First-principles data

Within r²SCAN+rVV10//rev-vdW-DF2, the bond-breaking step that turns adsorbed AlI₂ into adsorbed AlI plus iodine adatom on Al/Sc-terminated Al₃Sc(111) (remark: the same calculation in rev-vdW-DF2 missed its lab check) is found to have an activation energy from the adsorbed reactant of 0.04 eV.

Copper impurity atoms dissolved in titanium carbide (TiC) in Fm-3m (chemical potentials bounded by the elemental phases or spontaneous vacancy formation, competing compounds not considered) was studied in PBEsol on r²SCAN geometries (remark: the same calculation in r2SCAN missed its lab check; this route is in doubt), where its equilibrium activation energy for diffusion by the Ti vacancy mechanism, relative to its most stable site (Ti-rich limit) equals 9.24 eV and its Q (V_Ti mechanism, equilibrium, C-rich, from the most stable site) equals 7.23 eV.